Calculated properties

With r²SCAN with HSE06 band edges, we obtain for a film of titanium monosilicide on indium arsenide (001) (remark: this method failed a lab check: a barrier's change between two contacts on one III–V crystal; this method failed a lab check: a barrier's change between two nitrides or other such compounds on Si or Ge) a Schottky barrier to the conduction band of -0.30 eV and a Schottky barrier to the valence band of 0.55 eV.